Within r2SCAN+D3(BJ), tetragonal Cd3SnSe4 in I-42m, tetragonal (remark: without LO-TO splitting) is found to have an ω_max(Γ) of 179 cm^-1.

monoclinic Nb4C2SeSTe2 in Cm, monoclinic (biaxially strained by +1.5% in the (100) plane) was studied in r2SCAN+D3(BJ), where its longest Se bond length in the first coordination shell equals 2.629 Å and its εzz (z normal to the (100) plane) equals -0.737 %.

Within LDA, AlGe2Sb in I-42d (+1.6% biaxial strain in the (001) plane) is found to have a lowest optical phonon frequency at Γ (imaginary shown as negative) of 62.76 cm^-1.

Within LDA+U, CdI2-type VI2 is found to have a net magnetic moment μ of 1.00 μB/atom.